Simulation summary

formula; case; functional; remark; binding energy E_b of the nitrogen 1s level with respect to the vacuum level of the surface without adsorbates (calibrated to one measured line) [eV]; N 1s binding energy shift relative to the substrate peak [eV]
NH2/NH-terminated β-Si3N4(0001) with 6.0 NH2 nm⁻² and 6.0 NH nm⁻²; "surface N atom (bonded to 2 H and Si, and to Hf of the adsorbate; 0.2 Å above the adsorbate-free surface's top heavy atom) beside the adsorbed product of the step N-H* + Hf(NEt2)4 → N-Hf(NEt2)3* + HNEt2, coverage 0.67 per nm²"; PBEsol ΔSCF on r²SCAN+rVV10 geometries; "its lab check passed, but had no case like this; the product may have lower forms"; 402.47; 1.92